Simulation summary

La2Pt4Al3Si [C222], Ga substituting for Pt (site 3 of 3), 1 in 12 by r²SCAN+D3(BJ) (remark: doubtful: it includes the strain energy of another functional's geometry) → ΔE_sub 1.6 eV
CaCl6Li2Pb [R3] by DD-PBE0 → theoretical largest eigenvalue gap in the neighborhood of the Fermi level 6.442 eV, theoretical E_gap (HOMO-LUMO) 6.442 eV
CdHg6S2Te8Zn3 [Cm] by PBEsol → volume per atom 31 Å^3/atom
Al4AsInP4 [Imm2], neutral point defect V_P (site 2 of 4), supercell of 30 atoms by r2SCAN → average outward relaxation of the first-neighbor shell around the defect -0.188 angstrom, max. displacement of host atoms 0.277 angstrom
Ga8MgNi6 [R-3], neutral point defect Ni_Ga (11-fold site), 30 atoms per supercell, pure elements as reference by SOGGA (remark: doubtful: it includes the strain energy of another functional's geometry) → defect formation energy 1.3 eV
AgAlIn4Te8 [P-42m], point defect Bi_Te (next to 1 Ag and 2 In), site fraction 1/16 by PET-OMat-S (machine-learned potential) → ΔE_sub 1.0 eV
In3Se4 [R-3m], point defect S_Se (3-fold site), site fraction 1/16 by LDA → D(E) averaged from about 0.4 eV below to about 0.4 eV above EF 0.182 states/eV per atom
AgW [Cmme], (010) surface plane, 8.9 Å thick film by HSEsol → theoretical VBM–CBM gap 0.0 eV